Calculated properties

As substituting for Nb in A15 Nb₃Te (8.33% As) was studied in BLYP, where its density of states within about 0.4 eV of the Fermi level equals 0.712 states/eV per atom.

A sheet of Ge2PtSe2Te2 was studied in r²SCAN, where its ionization energy equals 5.7 eV.

A neutral H vacancy defect in As1 Cd1 H1 K2 (#11) (30-atom cell, from the pure elements) was studied in BLYP+D3 (remark: doubtful: it includes the strain energy of another functional's geometry), where its defect formation energy equals 1.1 eV.

As substituting for Co in fluorite-type cobalt disilicide (1 in 8) was studied in r²SCAN, where its lattice constant a equals 5.389 Å, its mean distance from the doped site to its 8 nearest neighbours equals 2.554 Å and its change in volume per atom equals 4.226 %.

Cu substituting for Ni in manganese nickel nitride (MnNiN₂) (#122) (1 in 8) was studied in r²SCAN+rVV10, where its substitution energy equals 0.6 eV.

Within BLYP, the (111) surface plane of thallium rhenium chloride (Tl₂ReCl₆) (#225) (16.9 Å film) (remark: not the ground state) is found to have a calculated band gap of 0.7 eV.

Cd substituting for Mg (12-fold site) in Mg2ScCu (C2/m) (1 in 16) was studied in HSE06, where its density of states within about 0.4 eV of the Fermi level equals 0.553 states/eV per atom.

A (010)-oriented film of magnesium cadmium mercury sulfide (MgCdHgS₃) (about 8 Å thick ({100} on the underlying tetragonal axes), with Se for the outermost S) was studied in HISS, where its calculated smallest direct gap equals 2.453 eV.

ordered In₀.₈Ga₀.₂As(100) surface (#82) (14.2 Å film) was studied in PBEsol+D3, where its electron affinity equals 3.9 eV.

Hg1 S3 Te2 Zn4 (#8) was studied in optPBE-vdW, where its calculated band gap equals 0.6 eV.

Within PBEsol, cubic cadmium peroxide (#205) is found to have a longitudinal speed of sound in a polycrystal of 5.224 km/s, a transverse speed of sound in a polycrystal of 2.456 km/s and an elastic Debye temperature of 354.6 K.

Within MACE-MPA-0 (machine-learned potential), ordered Ir₂Si₀.₂₅Ge₀.₇₅ (#6) is found to have an energy of formation of -0.2 eV/atom.